Computed values

Within r2SCAN+rVV10+SOC, Ba₂AgCu (R3m) (-1% isotropic strain within the (112̄0) plane) is found to have a DOS within ~0.2 eV of E_F of 0.687 states/eV per atom, an average electron speed at the Fermi level of 3.627 10⁵ m/s, an E_strain of 0.777 meV/atom and a mean in-plane stress σ_∥ (positive = tensile) of -0.329 GPa. Within SCAN+rVV10, HfNbF₆ (Fm3̄m) (remark: doubtful: a missing or small moment may come from starting with too little spin, or none) is found to have a DOS within ~0.2 eV of E_F of 1.306 states/eV per atom.